DFT results

We ran ωB97M-V without VV10//ωB97X-D3(BJ) on gaseous IrF (name: iridium monofluoride) (remark: not checked against measurements) and found that its mean static electronic polarizability ⟨α⟩ is 6.17 Å³.
We ran ωB97M-V without VV10//ωB97X-D3(BJ) on gaseous InMe2(iPr) (name: isopropyldimethylindium) (remark: not checked against measurements) and found that its mean static electronic polarizability ⟨α⟩ is 15.3 Å³.
When gaseous Sb(SiH3)2 (name: bis(silyl)antimony) is calculated with ωB97M-V without VV10//ωB97X-D3(BJ) (remark: not checked against measurements), the mean static electronic polarizability ⟨α⟩ is 15.9 Å³.
We ran ωB97M-V without VV10//ωB97X-D3(BJ) on gaseous GeCl3(NH2) (name: aminotrichlorogermane) (remark: not checked against measurements) and found that its mean static electronic polarizability ⟨α⟩ is 11.8 Å³.
When gaseous GaMe2(CH2SiMe3) (name: dimethyl(trimethylsilylmethyl)gallium) is calculated with ωB97M-V without VV10//ωB97X-D3(BJ) (remark: not checked against measurements), the mean static electronic polarizability ⟨α⟩ is 19.2 Å³.
When gaseous ZnI2 (name: zinc diiodide) is calculated with ωB97M-V without VV10//ωB97X-D3(BJ) (remark: not checked against measurements), the mean static electronic polarizability ⟨α⟩ is 14.5 Å³.
When gaseous AsH(tBu) (name: (tert-butyl)hydridoarsenic) is calculated with ωB97M-V without VV10//ωB97X-D3(BJ) (remark: not checked against measurements), the mean static electronic polarizability ⟨α⟩ is 12.6 Å³.
When gaseous Mn(O2CH) (name: (formato)manganese) is calculated with ωB97M-V without VV10//ωB97X-D3(BJ) (remark: not checked against measurements), the mean static electronic polarizability ⟨α⟩ is 9.41 Å³.
We ran ωB97M-V without VV10//ωB97X-D3(BJ) on gaseous SnCl4(OMe2) (name: tetrachloro(dimethyl ether)tin) (remark: not checked against measurements) and found that its mean static electronic polarizability ⟨α⟩ is 18.5 Å³.
We ran ωB97M-V without VV10//ωB97X-D3(BJ) on gaseous TaF5 (name: tantalum pentafluoride) (remark: not checked against measurements) and found that its mean static electronic polarizability ⟨α⟩ is 5.88 Å³.
When gaseous GeH2Cl2 (name: dichlorogermane) is calculated with ωB97M-V without VV10//ωB97X-D3(BJ) (remark: not checked against measurements), the mean static electronic polarizability ⟨α⟩ is 8.78 Å³.
When gaseous Cu(NMe2) (name: (dimethylamido)copper) is calculated with ωB97M-V without VV10//ωB97X-D3(BJ) (remark: not checked against measurements), the mean static electronic polarizability ⟨α⟩ is 10.2 Å³.
We ran ωB97M-V without VV10//ωB97X-D3(BJ) on gaseous SeH(NEtMe) (name: (ethylmethylamido)hydridoselenium) (remark: not checked against measurements) and found that its mean static electronic polarizability ⟨α⟩ is 11.5 Å³.
When gaseous Ni(CO)3(PMe3) (name: tricarbonyl(trimethylphosphine)nickel) is calculated with ωB97M-V without VV10//ωB97X-D3(BJ) (remark: not checked against measurements), the mean static electronic polarizability ⟨α⟩ is 20.5 Å³.
We ran ωB97M-V without VV10//ωB97X-D3(BJ) on gaseous Rh(acac)(chd) (name: (acetylacetonato)(1,3-cyclohexadiene)rhodium) (remark: not checked against measurements) and found that its mean static electronic polarizability ⟨α⟩ is 25.6 Å³.
When gaseous Ru(dmae)2 (name: bis(2-dimethylaminoethoxo)ruthenium) is calculated with ωB97M-V without VV10//ωB97X-D3(BJ) (remark: not checked against measurements; a ground state's spin is unsure), the mean static electronic polarizability ⟨α⟩ is 23.6 Å³.